DFT results

At the ωB97X-D3(BJ) level, the product complex of the gas-phase ligand exchange Ti(CH3CH(CH3)O)4 + SiH2Cl2 → Ti(CH3CH(CH3)O)3Cl + SiH2ClOCH(CH3)2 (singlet state) shows a Si-O distance (bond that the reaction forms) of 1.71 Å and a Si-O Mayer bond order (bond that the reaction forms) of 0.86.
According to ωB97X-D3(BJ), an intermediate of the gas-phase reaction Si(OCH3)3(CH2CH2CH3) + Si(OH)(OSiH3)3 → Si(OH)(OCH3)2(CH2CH2CH3) + Si(OCH3)(OSiH3)3 (singlet, with both the old and the new bonds; second reactant: a molecular model of a lone silanol; surface modeled: silica) has a Si-O distance (shorter bond that the reaction breaks) of 1.84 Å, a Si-O Mayer bond order (shorter bond that the reaction breaks) of 0.80, a Si-O distance (longer bond that the reaction breaks) of 1.85 Å, a Si-O Mayer bond order (longer bond that the reaction breaks) of 0.62, a Si-O distance (shorter bond that the reaction forms) of 1.77 Å and a Si-O Mayer bond order (shorter bond that the reaction forms) of 0.74.
According to B3LYP-D4/C-PCM, the first intermediate species in the mechanism by which HF2⁻ splits the Si–O linkage of SiF3–OSiH3 (a molecular cluster model of SiO2) in water (6 further explicit waters, etchant at 1 mol/L, associative path; at this point: adduct) has a Si-O distance (bond to the leaving group) of 1.636 Å.
According to B3LYP-D4/C-PCM, the second transition state in the aqueous cleavage of the Si-O bond of Si(OH)3-OH by water (helped by F⁻) (3 further explicit waters, etchant at 1 mol/L, associative path; at this point: 2 H transfers) has a Si-O distance (bond to the leaving group) of 1.810 Å and a magnitude of the imaginary frequency of 560 cm-1.
According to B3LYP-D4/C-PCM, the third intermediate in the aqueous cleavage of the Si-O bond of Si(OH)3-OAs(OH)2 (a cluster model of arsenic-doped oxide) by HF with HCl (3 further explicit waters, etchant at 1 mol/L, its parts already together, associative path; at this point: adduct) has a Si-O distance (bond to the leaving group) of 1.851 Å, a Si-F distance (new bond) of 1.704 Å and an angle between the new bond and the bond to the leaving group of 178 degrees.
According to ωB97X-D3(BJ), an intermediate of the gas-phase ligand exchange Co(acac)2 + SiH2I2 → Co(acac)I + SiH2IOC(CH3)(CHC(CH3)(O)) (quartet, with both the old and the new bonds; acac: acetylacetonate) has a Si-O distance (bond that the reaction forms) of 1.97 Å and a Si-O Mayer bond order (bond that the reaction forms) of 0.48.
According to B3LYP-D4/C-PCM, the transition state in the aqueous cleavage of the Si-O bond of SiH2(GeH3)-OH (a cluster model of SiGe) by H3PO4 (3 further explicit waters, etchant at 1 mol/L, direct path with no adduct; at this point: Si-O forms, Si-O breaks and 3 H transfers) has a Si-O distance (bond to the leaving group) of 1.708 Å, a magnitude of the imaginary frequency of 323 cm-1, a Si-O distance (forming bond) of 2.827 Å and an angle between the forming bond and the bond to the leaving group of 164 degrees.
According to B3LYP-D4/C-PCM, the second transition state in the aqueous cleavage of the Si-O bond of Si(OH)F2-OH by H2PO4⁻ (3 further explicit waters, etchant at 1 mol/L, associative path; at this point: H transfer) has a Si-O distance (bond to the leaving group) of 1.812 Å and a magnitude of the imaginary frequency of 555 cm-1.
At the B3LYP-D4/C-PCM level, the first intermediate in the aqueous cleavage of the Si-O bond of SiF3-OAl(OH)3⁻ (a cluster model of a silicate of Al) by HF2⁻ (3 further explicit waters, etchant at 1 mol/L, associative path; at this point: adduct) (remark: continuum solvation is poor at so high a charge) shows a Si-O distance (bond to the leaving group) of 1.606 Å.
At the B3LYP-D4/C-PCM level, the first intermediate along the aqueous acid-hydrolysis pathway, with H3O⁺, for the Si-O bond of Si(OSiH3)(OH)2-OSiH3 (SiO2 cluster) (4 further explicit waters, etchant at 1 mol/L, associative path; at this point: adduct) shows a Si-O distance (bond to the leaving group) of 1.699 Å.
At the B3LYP-D4/C-PCM level, the fourth intermediate in the aqueous cleavage of the Si-O bond of SiF3-OAl(OH)2(H2O) (a cluster model of a silicate of Al) by F⁻ (3 further explicit waters, etchant at 1 mol/L, associative path; at this point: adduct) shows a Si-O distance (bond to the leaving group) of 1.903 Å.
At the B3LYP-D4/C-PCM level, the TS2 structure on the Si–O cleavage pathway of Si(OH)F2-OSiH3 (a molecular model of SiO2) reacting with HF in water (1 further explicit water, etchant at 1 mol/L, associative path; at this point: H transfer) shows a Si-O distance (bond to the leaving group) of 1.647 Å and a magnitude of the imaginary frequency of 78 cm-1.
According to ωB97X-D3(BJ), the gas-phase reaction Si(CH3)3(OCH3) + SiCl(OSiH3)3 → SiCl(CH3)3 + Si(OCH3)(OSiH3)3 (second reactant: a molecular model of a chloride; surface modeled: silica) has a Si-O distance (reacting bond in the first reactant) of 1.66 Å, a Si-O Mayer bond order (reacting bond in the first reactant) of 1.12, a Hirshfeld charge on the Si in the first reactant of 0.43 e, a Si-Cl distance (reacting bond in the second reactant) of 2.06 Å, a Si-Cl Mayer bond order (reacting bond in the second reactant) of 1.12 and a Hirshfeld charge on the Si at the reaction site in the second reactant of 0.57 e.
According to B3LYP-D4/C-PCM, the second transition state in the aqueous cleavage of the Si-O bond of Si(OSiH3)F2-OSiH3 (a cluster model of SiO2) by acid hydrolysis with H3O⁺ (no further explicit waters, etchant at 1 mol/L, associative path; at this point: Si-O breaks and H transfer) has a Si-O distance (bond to the leaving group) of 2.483 Å and a magnitude of the imaginary frequency of 114 cm-1.